TiV2C2 (Fddd), neutral C vacancy by DFT (r2SCAN) => ΔM_tot per vacancy 0.00 Bohr magnetons
6H-perovskite Ba₃CaIr₂O₉ (P6₃/mmc, No. 194), neutral missing O atom by DFT (r2SCAN) => ΔM_tot per vacancy 3.05 Bohr magnetons
ordered AlSb₀.₇₅As₀.₂₅ (P-43m, No. 215), neutral missing Al atom by r2SCAN+rVV10 => ΔM_tot per vacancy 0.00 Bohr magnetons
lithium zinc nitride (Li₇Zn₈N₈) (F-43m, No. 216), neutral missing N atom by DFT (r2SCAN) => ΔM_tot per vacancy 0.00 Bohr magnetons
bismuth trisulfide (R-3m, No. 166), neutral missing Bi atom by r2SCANh => ΔM_tot per vacancy 1 Bohr magnetons
CdSc₂S₄ thiospinel, neutral missing S atom by DFT (r2SCAN) => ΔM_tot per vacancy 0.00 Bohr magnetons
Li3VO4 (Pmn21), neutral O vacancy by r2SCAN+U => ΔM_tot per vacancy 0.00 Bohr magnetons
lithium barium nitride (LiBaN) (P4₂/mmc, No. 131), neutral missing N atom by DFT (r2SCAN) => ΔM_tot per vacancy 0.00 Bohr magnetons
ordered YMg₀.₅Cd₁.₅AsSe₂ (Cm, No. 8), neutral missing Se atom by r2SCAN+rVV10 => ΔM_tot per vacancy 0.00 Bohr magnetons
NbO(AsO4) (P4/n), neutral O vacancy by DFT (r2SCAN) => ΔM_tot per vacancy 0.00 Bohr magnetons
ordered Hg₀.₂₅Cd₀.₇₅O (Cmmm, No. 65), neutral missing Cd atom by DFT (r2SCAN) => ΔM_tot per vacancy 0.00 Bohr magnetons
cesium copper molybdenum telluride (CsCuMoTe₄) (I-4, No. 82), neutral missing Cu atom by r2SCAN+rVV10 => ΔM_tot per vacancy 0.00 Bohr magnetons
KSr₁₅Ir₈Ta₈O₄₈ (P1, No. 1), neutral missing O atom by DFT (r2SCAN) => ΔM_tot per vacancy 0.87 Bohr magnetons
intermetallic Mn₇Ni₈Al₅ (I4/mmm, No. 139), neutral missing Mn atom by DFT (r2SCAN) => ΔM_tot per vacancy 1.89 Bohr magnetons
aluminum hafnium nitride (Al₂Hf₅N₃) (R-3m, No. 166), neutral missing Al atom by DFT (r2SCAN) => ΔM_tot per vacancy 0.00 Bohr magnetons
LiSc₅Hf₂(AsO₄)₈ (I-42m, No. 121), neutral missing O atom by DFT (r2SCAN) => ΔM_tot per vacancy 0.00 Bohr magnetons
lithium tantalum palladium sulfide (Li₃TaPd₃S₄) (P-43m, No. 215), neutral missing S atom by DFT (r2SCAN) => ΔM_tot per vacancy 0.00 Bohr magnetons
neodymium ruthenium oxide (NdRuO₃) (Pnma, No. 62), neutral missing O atom by DFT (r2SCAN) (remark: 4f moments left out) => ΔM_tot per vacancy 0.00 Bohr magnetons
thallium gadolinium selenide (TlGdSe₂) (Fd-3m, No. 227), neutral missing Se atom by DFT (r2SCAN) => ΔM_tot per vacancy 0.00 Bohr magnetons
monoclinic strontium metaniobate, neutral missing O atom by DFT (r2SCAN) => ΔM_tot per vacancy 0.33 Bohr magnetons
Ba₉Ge₃N₁₀ (P6₃/m, No. 176), neutral missing N atom by DFT (r2SCAN) => ΔM_tot per vacancy 0.00 Bohr magnetons
Dy2Ru2GaSi3 (P21/m), neutral Dy vacancy by DFT (r2SCAN) (remark: 4f moments left out) => ΔM_tot per vacancy 0.00 Bohr magnetons
KBa₄GaAs₂Te₃ (P2₁/c, No. 14), neutral missing Te atom by r2SCAN+rVV10 => ΔM_tot per vacancy 0.07 Bohr magnetons
Bi₅As₁₁O₂₃ (P1, No. 1), neutral missing Bi atom by DFT (r2SCAN) => ΔM_tot per vacancy 1 Bohr magnetons